DFT results

| Crystal | Symmetry | Theory | Result | experiment |
|---|---|---|---|---|
| ZnMnSr$_2$O$_2$SeS | P3m1, trigonal | DFT (r2SCAN) | formation enthalpy -2.1 eV/atom | - |
| AlAgS$_2$ | R3m, rhombohedral | DFT (LDA) | photon energy at which the absorption coefficient reaches 10 μm⁻¹ 2.610 eV; spectral reflectance at 589 nm 28.81 %; optical constant n at 589 nm 3.312; extinction coefficient at 589 nm 0.122; optical constant n at 193 nm 2.449; extinction coefficient at 193 nm 1.985 | AlAgS2 (chalcopyrite, I-42d): refractive index = 2.3 |